DFT results

Within DFT (r2SCAN), Ca₅Rh₂Sn in I4/mcm is found to have an electrons per atom (filled shells, Rh 4d) of 9.0, a band centre from the Fermi level (filled shells, Rh 4d) of -1.56 eV, an electrons per atom (filled shells, Sn 5s) of 1.7, a band centre from the Fermi level (filled shells, Sn 5s) of -6.92 eV, an electrons per atom (filled shells, Sn 5p) of 4.3 and a band centre from the Fermi level (filled shells, Sn 5p) of -1.34 eV. Within r2SCAN+U, Tl₂CoF₄ in C2/m is found to have an electron density of states mass of 1.1 m_e, an effective density of conduction states at 300 K of 3e+19 per cm³, a distance to the next conduction band of its spin of 0.07 eV, a hole mass of 17 m_e, a hole density of states mass of 9.7 m_e and an effective density of valence states at 300 K of 7.6e+20 per cm³.